Compound & Space group & System & Theory & Remark & Result \\
\hline
hexagonal MoC & P-6m2 & Au at an interstitial site (Au$_{\mathrm{i}}$) & RPBE on r²SCAN geometries & not checked against measurements; it pushes an atom of C off its site & solution energy of Au relative to bulk Au 11.07 eV \\
TiAlN2 & I41/amd & P trapped at a vacancy of Ti, P next to 3 N, one Al atom moved from its own site to a site of Ti, including the vacancy's formation, P taken from PH3 with release of H2, removed Ti referred to the pure element & PBEsol on rescaled r²SCAN geometries & not checked against measurements & E$_{sol}$ (no ZPE) 5.74 eV; impurity solution energy after r2SCAN zero-point correction 5.58 eV \\
hexagonal TaSi$_{2}$ & P6$_{2}$22 & Ir substitutional on Ta (IrTa), element-rich limits at μ$_{i}$ = μ$_{i}$(pure element) or where a vacancy formation energy reaches zero, other compounds neglected & DFT (r2SCAN) & not checked against measurements & solution energy of Ir under Ta-rich conditions, relative to bulk Ir 1.39 eV; solution energy of Ir under Si-rich conditions, relative to bulk Ir 0.01 eV \\
Pd2Si & P-62m & K on Pd's site, the lowest of the inequivalent sites, rich limits set by the pure elements or spontaneous vacancies, ignoring other compounds & RPBE on r²SCAN geometries & not checked against measurements & solution energy of K under Pd-rich conditions, relative to bulk K 2.60 eV; solution energy of K under Si-rich conditions, relative to bulk K 1.61 eV \\